Calculated properties

At the r²SCAN+rVV10 level, Ba7 Po1 S6 (R-3) shows a formation energy of -2.3 eV per atom. According to HSEsol, Pb12Ti11TcO35F (Fmm2) has a formation energy of -2.4 eV per atom. According to HSE, Be3(PO4)2 (beryllium orthophosphate) (C2/c) has a formation energy of -2.6 eV per atom. At the r²SCAN+rVV10 level, In2Se3 (diindium triselenide) (P31m) (non-spin-polarized) shows a formation energy of -0.6 eV per atom. Experiment gives In2Se3 (hexagonal) a formation enthalpy of -343 kJ/mol, or -0.711 eV/atom. According to r²SCAN+rVV10, CsPt3In5Ga (Pmmn) has a formation energy of -0.5 eV per atom. According to r²SCAN+rVV10, ZnInO(PO4) (Pnnm) has a formation energy of -2.1 eV per atom. According to HSE, Cu2 Pb1 S4 Si1 (I-42m) has a formation energy of -0.6 eV per atom. At the GGA-PBEsol level, HfTiFe2 (P4/mmm) shows a formation energy of -0.3 eV per atom.